{"formula": "monoclinic hafnium(IV) oxide", "sg": "P21/c", "case": "Ta-N pair (Ta_{Hf}–N_{i}), charge 0, on the O site with 3 Hf at 2.04 to 2.14 Å, atom: Ta with 7 O at 1.99 to 2.30 Å and 1 N at 2.04 Å, part of the defect", "xc": "HSE06 ΔSCF on r2SCAN geometries", "remark": "such values missed their lab check, which had only other elements; the frozen core may make Ta's shifts 10 to 20% too large", "Ta 4f core-level binding energy shift relative to substitutional Ta on the Hf site in charge state +1 [eV]": -0.81}